SevenNet-l3i5 (machine-learned potential) predicts that Ru$_\text{Fe}$ in FeIr$_{7}$ (I4/mmm, #139) (1 in every 4 substituted) has a substitution energy of -0.14 eV. r2SCAN predicts that Al$_\text{Ni}$ in AuNiBi (F$\bar{4}$3m, #216) (1 in every 8 substituted) (remark: doubtful) has a substitution energy of -0.08 eV. PBEsol+D3 gives In$_\text{Mg}$ in MgLaCuP$_{2}$ (P3m1, #156) (1 in every 6 substituted) (remark: doubtful: it includes the strain energy of another functional's geometry) a substitution energy of 1.48 eV. PBEsol gives As$_\text{S}$ in CsLiFeS$_{2}$ (Cmme, #67) (1 in every 12 substituted) (remark: doubtful: the cells may be in different spin or electronic states, so their differences needn't come from the stated change) a substitution energy of 1.87 eV. HSE06 gives Al$_\text{Ga}$ in Pt$_{2}$AgGa (P4/mmm, #123) (1 in every 8 substituted) a substitution energy of -1.03 eV. LDA gives Br$_\text{S}$ (site 1 of 3) in HfSnS$_{3}$Se (Imm2, #44) (1 in every 12 substituted) (remark: doubtful: it includes the strain energy of another functional's geometry) a substitution energy of -0.99 eV. r2SCAN gives Au$_\text{Pt}$ (site 1 of 2) in TiAl3-type VPt$_{3}$ (1 in every 24 substituted) a substitution energy of 0.48 eV. HSE06 predicts that Zr$_\text{W}$ (site 1 of 2) in TiTaW$_{2}$Co$_{12}$ (Amm2, #38) (1 in every 4 substituted) has a substitution energy of -1.15 eV. PET-OMAD-S (machine-learned potential) predicts that Bi substituting for Ti in delta′-Ti2N (I41/amd) (1 in 20) has a substitution energy of 4.51 eV. HSE06 predicts that Co substituting for Pt (8-fold site) in Pt2AuZn7 (P3m1) (1 in 6) (remark: doubtful) has a substitution energy of 3.30 eV. HSE06 predicts that Sb substituting for Ge in cubic antiperovskite Ca3GeO (Pm-3m) (1 in 8) (remark: doubtful: it includes the strain energy of another functional's geometry) has a substitution energy of -0.49 eV. PBEsol predicts that Sn substituting for Fe in FeCo2Ga (Fm-3m) (1 in 8) has a substitution energy of 0.96 eV. HSE06 gives Fe substituting for Ir in Ti3IrO (I4/mcm) (1 in 8) a substitution energy of 3.31 eV. HSE06 predicts that Be$_\text{Pt}$ in L10 CoPt (P4/mmm, #123) (1 in every 16 substituted) has a substitution energy of 1.22 eV. r2SCAN predicts that Ag substituting for Cu (site 2 of 3) in SrCa2Cu9 (C2/m) (1 in 27) has a substitution energy of 0.05 eV. HSE06 predicts that In substituting for Cd (site 1 of 2) in Cd2Zn2S3Se (R3m) (1 in 8) (remark: doubtful: it includes the strain energy of another functional's geometry) has a substitution energy of 1.32 eV.